Simulation summary

Compound; Space group; Case; Theory; Remark; Result; lab value
rutile (titanium dioxide); -; at 7.5 GPa; HSE; -; theoretical band gap 3.37 eV; TiO2 (rutile, P42/mnm) at ambient pressure: band gap 3.1 eV (nominal reported gap)
Ti2SnPb3O9; No. 8; +1% uniaxial strain along [010]; r2SCAN+SOC; -; "strain energy Es 0.745 meV atom⁻¹; uniaxial stress (+ tensile, − compressive) 1.904 GPa"; -
Fe3HoGe2; No. 191; -; GGA-PBE; -; "lattice parameter a 5.209 Å; c lattice constant 3.864 Å"; -
HfZrO4; P21; -1.6% biaxial strain in the (100) plane; revPBE; doubtful; directional harmonic mean hole mass ⟨1/mh*⟩⁻¹ 2.342 m_e; -